DFT results

Within optB88-vdW, chromium-site cadmium ($\mathrm{Cd_{Cr}}$) in magnesium chromium oxide (MgCr$_{2}$O$_{4}$) (I4$_{1}$/amd) (1 out of 8) (remark: doubtful: the moment doesn't fit the electron count, so bands are partly filled on this k-mesh) is found to have a total spin moment per cell of 2.522 Bohr magnetons and a largest on-site spin moment of 2.577 Bohr magnetons.
Within LDA, tin-site tungsten ($\mathrm{W_{Sn}}$) in rock-salt SnTe (Fm$\bar{3}$m) (1 out of 16) (remark: doubtful: the moment doesn't fit the electron count, so bands are partly filled on this k-mesh) is found to have a total spin moment per cell of 2.518 Bohr magnetons and a largest on-site spin moment of 1.606 Bohr magnetons.
Within LDA, a neutral missing germanium atom ($\mathrm{v_{Ge}}$) (site 1 of 3) in Ge$_{3}$Si$_{3}$N$_{8}$ (Cc) (28-atom supercell) is found to have a total spin moment per cell of 2.005 Bohr magnetons and a largest on-site spin moment of 0.573 Bohr magnetons.
Within r2SCAN+D3(BJ), bromine-site sulfur ($\mathrm{S_{Br}}$) (next to 2 Tl) in cesium thallium bromide (Cs$_{2}$Tl$_{3}$Br$_{5}$) (C2/m) (1 out of 15) is found to have a total spin moment per cell of 1 Bohr magnetons and a largest on-site spin moment of 0.439 Bohr magnetons.